formula & space group & theory & result \\
\hline
Y$_4$AgAl$_3$ & Pmmm, orthorhombic & r2SCAN meta-GGA & crystal density 4.774 g cm⁻³; avg. NN distance r$_{NN}$ 3.130 Å; a-axis lattice constant 3.612 Å; lattice parameter b 5.118 Å; lattice parameter c 10.25 Å; mean distance d$_{avg}$ of the 8 nearest atoms from the Y site 3.133 Å \\
Ag2SeI4 & I4/m & r2SCAN meta-GGA & crystal density 5.328 g cm⁻³; avg. NN distance r$_{NN}$ 2.843 Å; a-axis lattice constant 7.985 Å; lattice parameter c 7.845 Å; mean distance d$_{avg}$ of the 4 nearest atoms from the Se site 2.833 Å \\